Within r²SCAN, neutral v_C (next to 4 Ti and 2 V) in C2TiV (space group P4/mmm) (32-atom host supercell, chemical potentials taken from the elemental phases) is found to have an energy of formation of 0.59 eV.
Within GGA-PBE, a neutral In interstitial in In2AlAs3 (space group I-4m2) (30-atom cell, from the pure elements) is found to have an energy of formation of 2.72 eV.
A neutral N vacancy (site 4 of 4) in ZnIn6GeN8 (space group P3m1) (32-atom cell, from the pure elements) was studied in GGA-PBE, where its energy of formation equals 1.50 eV.
Neutral Hg_S (next to 4 Zn) in HgS3Zn2 (space group P63mc) (36-atom host supercell, chemical potentials taken from the elemental phases) was studied in LDA (remark: doubtful: it includes the strain energy of another functional's geometry), where its energy of formation equals 5.07 eV.
Neutral P_i in ordered In0.75Ga0.25P0.125As0.875 (space group Pm) (32-atom host supercell, chemical potentials taken from the elemental phases) was studied in r²SCAN, where its energy of formation equals 2.69 eV.
Within MACE-MPA-0 (machine-learned potential), neutral V_O (site 2 of 6) in Cd2O8SSe (space group Pm) (24-atom host supercell, chemical potentials taken from the elemental phases) is found to have an energy of formation of 1.23 eV.
A neutral B vacancy (4-fold site) in B2NP (space group P3m1) (36-atom cell, from the pure elements) was studied in LDA (remark: doubtful: it includes the strain energy of another functional's geometry), where its energy of formation equals 0.79 eV.
Neutral He_i in delta-MoN (space group P63mc) (N-rich limit, 32-atom supercell) was studied in GGA-PBEsol, where its energy of formation equals 4.43 eV.